{"compound": "bare (0001)-oriented ruthenium surface", "system": "C atom (bonded to H and 2 C, and to Ru of the surface; one of 3 alike) of intact adsorbed ZrCp(NMe2)3, coverage = 0.99/nm2", "method": "r²SCAN+rVV10", "remark": "partly dissociated, with a bond stretched by over 18%", "internuclear distance of the carbon-hydrogen bond [Å]": 1.08, "smallest bonded C–C distance [Å]": 1.43, "largest bonded C–C distance [Å]": 1.49, "C(adsorbate)-Ru(surface) bond distance [Å]": 2.19, "z − z(top heavy atom of the adsorbate-free surface) [Å]": 2.1}
{"compound": "zinc-blende InP", "system": "defect pair of a hydrogen interstitial and phosphorus-site selenium, charge 0, C3v symmetry, further mode above the host's phonon bands: the 2nd highest of 3, largest on a P with 4 In and 1 H as neighbours", "method": "r2SCAN", "mode frequency (harmonic) [cm⁻¹]": 354}